Simulation summary

When Hf4RuRh (space group No. 123) is calculated with LDA+SOC, the density of states within about 0.2 eV of the Fermi level is 0.777 states/eV per atom.

When Hf2Ir3Ni3 (space group No. 47) is calculated with PBEsol, the density of states within about 0.2 eV of the Fermi level is 0.834 states/eV per atom.

We ran r2SCAN+SOC on LaHf (space group No. 221) (remark: doubtful) and found that its density of states within about 0.2 eV of the Fermi level is 1.218 states/eV per atom and its mean Fermi velocity is 2.992 10⁵ m/s.

We ran MS-PBEl on CaIr2Al7 (space group I4/mmm) and found that its density of states within about 0.2 eV of the Fermi level is 0.483 states/eV per atom.

We ran LDA on VMo3 (space group No. 225) (P = 7.5 GPa) and found that its density of states within about 0.2 eV of the Fermi level is 0.536 states/eV per atom and its mean Fermi velocity is 6.480 10⁵ m/s.

When Ti4B2SnPb (space group No. 10) (in the unit cell of Ti4C2SnPb) is calculated with r2SCAN, the density of states within about 0.2 eV of the Fermi level is 0.317 states/eV per atom.

We ran PBEsol on CaEuFe4Si4 (space group No. 65) (biaxial ε∥ = -1%, (010) plane) and found that its density of states within about 0.2 eV of the Fermi level is 1.263 states/eV per atom, its spin polarisation near the Fermi level is 2.11 %, its largest spin moment on one atom is 6.553 μB, its energy relative to the unstrained cell is 1.527 meV/atom and its mean in-plane stress, positive in tension is -1.706 GPa.

When L21 Ni2CuSn (+3% axial strain along [110] at fixed cross-section) is calculated with HSE06, the density of states within about 0.2 eV of the Fermi level is 0.380 states/eV per atom, the mean Fermi velocity is 8.883 10⁵ m/s, the energy relative to the unstrained cell is 8.823 meV/atom and the uniaxial stress, positive in tension is 6.972 GPa.

When Fe4Pt3Mn (space group Pmmm) is calculated with r2SCAN, the density of states within about 0.2 eV of the Fermi level is 0.564 states/eV per atom, the spin polarisation near the Fermi level is -48.45 %, the shear modulus (Hill average) is 60.81 GPa, the Young's modulus (Hill average) is 164.5 GPa, the largest spin moment on one atom is 3.883 μB and the Poisson's ratio (Hill average) is 0.352.

When Fe7Ru (space group Fm-3m) is calculated with rVV10, the density of states within about 0.2 eV of the Fermi level is 1.650 states/eV per atom, the spin polarisation near the Fermi level is -26.01 % and the largest spin moment on one atom is 2.618 μB.

When BaTi2TlO6 (space group No. 8) is calculated with MS-PBEl, the density of states within about 0.2 eV of the Fermi level is 0.447 states/eV per atom.

When RuPd4NiSi3 (space group No. 38) is calculated with optB86b-vdW, the density of states within about 0.2 eV of the Fermi level is 0.484 states/eV per atom.

When LuWO4 (space group No. 65) (in the unit cell of ScWO4) is calculated with HSE06, the density of states within about 0.2 eV of the Fermi level is 0.086 states/eV per atom.

When W2VS5Te (space group No. 156) (in the unit cell of W2ZrS5Te) is calculated with rVV10, the density of states within about 0.2 eV of the Fermi level is 0.270 states/eV per atom, the spin polarisation near the Fermi level is -60.10 %, the shear modulus (Hill average) is 26.49 GPa, the Young's modulus (Hill average) is 63.54 GPa, the elastic constant C11 is 141.1 GPa and the elastic constant C12 is 29.95 GPa.

We ran PBEsol on Hf2Ti3CN4 (space group I4mm) (-2% biaxial strain in the (110) plane) and found that its density of states within about 0.2 eV of the Fermi level is 0.337 states/eV per atom, its energy relative to the unstrained cell is 18.61 meV/atom and its mean in-plane stress, positive in tension is -14.67 GPa.

When Ti2CoNi (space group I4/mmm) (on the lattice of Ti2CoAl) is calculated with HSE06, the density of states within about 0.2 eV of the Fermi level is 0.831 states/eV per atom.

We ran r2SCAN on Mo4Al3 (space group Fmmm) and found that its density of states within about 0.2 eV of the Fermi level is 0.535 states/eV per atom.

When V2Co3Ni3 (space group No. 47) is calculated with GAM (remark: doubtful), the density of states within about 0.2 eV of the Fermi level is 0.728 states/eV per atom, the spin polarisation near the Fermi level is -90.03 % and the largest spin moment on one atom is 1.052 μB.

We ran BLYP on Pd4Cd3Al (space group No. 139) and found that its density of states within about 0.2 eV of the Fermi level is 0.383 states/eV per atom.

When ScMnPt4 (space group No. 216) is calculated with LDA, the density of states within about 0.2 eV of the Fermi level is 0.745 states/eV per atom, the spin polarisation near the Fermi level is -36.50 % and the largest spin moment on one atom is 3.936 μB.

When Ca2TaZrO6 (space group No. 146) is calculated with WC, the density of states within about 0.2 eV of the Fermi level is 0.288 states/eV per atom.

We ran MS-B86bl on Ta3Ni (space group No. 223) and found that its density of states within about 0.2 eV of the Fermi level is 0.958 states/eV per atom.

We ran HSE06 on SrScAg2Ga2 (space group No. 164) and found that its density of states within about 0.2 eV of the Fermi level is 0.362 states/eV per atom.

When MgCuSb (space group P63/mmc) is calculated with PBEsol, the density of states within about 0.2 eV of the Fermi level is 0.158 states/eV per atom.